Simulation summary

Calculations on the tetragonal CuIn₂PSe₂(001) surface (I4̄m2, no. 119) (a half-occupied layer of Cu termination above Se, from the bulk band edges) with r²SCAN+rVV10 yield a valence band maximum below the vacuum level of 4.95 eV.

Calculations on the monoclinic ordered Cd₀.₅Zn₀.₅S(301̄) surface (Cm, no. 8) (Cd₂Zn₂S₃ termination above S, from the bulk band edges) with DFT (r2SCAN) yield a valence band maximum below the vacuum level of 6.32 eV.

With hybrid DFT (HSE06), we obtain for the monoclinic Ba₂CrO₄(001) surface (P2₁/c, no. 14) (Ba termination above O, pattern: 1 of 2 that end so, from the bulk band edges) a valence band maximum below the vacuum level of 3.33 eV.

With DFT (r2SCAN), we obtain for the monoclinic Li₂ZnSiO₄(010) surface (P2₁/c, no. 14) (LiZnO₂ termination above SiO, from the bulk band edges) a valence band maximum below the vacuum level of 6.77 eV.

Calculations on the (110) surface of Sr2TaMoO6 (I4/m) (ending in Sr2O2 over O, from the bulk band edges) with hybrid DFT (HSE06) yield a valence band maximum below the vacuum level of 2.52 eV.

With hybrid DFT (HSE06), we obtain for the (010) surface of La2MgZnS5 (Cmc21) (ending in S over S, from the bulk band edges) a valence band maximum below the vacuum level of 6.55 eV.

With hybrid DFT (HSE06), we obtain for the orthorhombic InAsS₃(101) surface (Pnma, no. 62) (As termination above S and S, from the bulk band edges) a valence band maximum below the vacuum level of 5.74 eV.

Calculations on the trigonal ZnFeIrO₆(101̄2) surface (P3̄1c, no. 163) (O termination above 2 O, O and FeIr, from the bulk band edges) with hybrid DFT (HSE06) yield a valence band maximum below the vacuum level of 6.62 eV.

Calculations on the (010) surface of Ag2CdSiSe2S2 (Fmm2) (ending in half a plane of Ag over Se, from the bulk band edges) with hybrid DFT (HSE06) yield a valence band maximum below the vacuum level of 6.21 eV.

With hybrid DFT (HSE06), we obtain for the monoclinic Mn₂As₂O₇(110) surface (C2/m, no. 12) (2 O termination above Mn, from the bulk band edges) a valence band maximum below the vacuum level of 7.00 eV.

Calculations on the monoclinic Bi₂Se₃(101̄) surface (P2₁/m, no. 11) (Se termination above Se and Bi, from the bulk band edges) with r²SCAN+rVV10 yield a valence band maximum below the vacuum level of 5.55 eV.

Calculations on the orthorhombic LiSiB₆(010) surface (Cmce, no. 64) (Li termination above Si, from the bulk band edges) with DFT (r2SCAN) yield a valence band maximum below the vacuum level of 5.86 eV.